* BaUP2S8 (P42/mbc, no. 135), absolute temperature 600 K: r2SCAN+rVV10 50% thermal conductivity accumulation frequency 29 cm^-1, 90% thermal conductivity accumulation frequency 60 cm^-1
* CrW3S8 (P-6m2, no. 187), absolute temperature 600 K: r2SCAN+rVV10 median phonon mean free path for heat conduction 160 nm, median group speed of heat-conducting phonon modes 2.9 km s⁻¹, median τph (heat carriers) 31 ps
* Fe3Co (P4/mmm, no. 123): PBEsol intrinsic resistivity at 300 K 5 μΩ·cm
* Sr2HoNbO6 (P21/c, no. 14): r2SCAN cell volume per atom 14 Å³ per atom
* C7H14O2Cl2 (P1, no. 1): r2SCAN and r2SCAN+rVV10 optical dielectric constant 2.47, ionic dielectric constant 0.48, RI 1.57, birefringence 0.062, optical reflectivity at photon energies below Eg 0.050, electronic dipole polarizability 18.3 Å³ per formula unit
* MgCdTe2 (P-4m2, no. 115): r2SCAN+rVV10 percent a-axis strain at 1% volumetric strain 0.32, axial strain εc (%) at a volume strain of 1% 0.35
* Ca2PN3 (Cmce, no. 64), absolute temperature 600 K: r2SCAN κph ∥ a 4.9 W/(m·K), κ_lat (b axis) 3.2 W/(m·K), lattice thermal conductivity along the c axis 3.6 W/(m·K)
* VO2 (vanadium dioxide) (C2/c, no. 15), absolute temperature 600 K: r2SCAN+U median phonon mean free path for heat conduction 16 nm, median group speed of heat-conducting phonon modes 3.5 km s⁻¹, median τph (heat carriers) 4.2 ps
* InTa7O19 (P-6c2): r2SCAN one-dimensional rms displacement of In atoms at 0 K 0.040 angstrom, one-dimensional rms displacement of Ta atoms at 0 K 0.028 angstrom, one-dimensional rms displacement of O atoms at 0 K 0.057 angstrom
* BaSrLaBiO6 (P-1, no. 2), electrons: r2SCAN + spin-orbit coupling maximum PF/τ at 300 K with a Seebeck coefficient of at least 100 μV/K in magnitude 7.2 ×10¹⁰ W/(m K² s)
* Ba2BiNbO6 (R-3, no. 148), holes: r2SCAN + spin-orbit coupling 900 K Seebeck coefficient when doped to 1e+18 carriers per cubic centimeter 663 μV/K, 900 K Seebeck coefficient when doped to 1e+19 carriers per cubic centimeter 465 μV/K, 900 K Seebeck coefficient when doped to 1e+20 carriers per cubic centimeter 273 μV/K, 900 K Seebeck coefficient when doped to 1e+21 carriers per cubic centimeter 115 μV/K
* Rb3MnH5 (I4/mcm, no. 140): r2SCAN maximum phonon frequency 1413 cm^-1, zone-center wavenumber νLO of the highest longitudinal mode 1408 cm^-1, mean vibrational frequency 433 cm^-1, Debye temp. (from avg. phonon frequency) 831 K, largest phonon DOS gap 631 cm^-1, ZPVE 80.6 meV/atom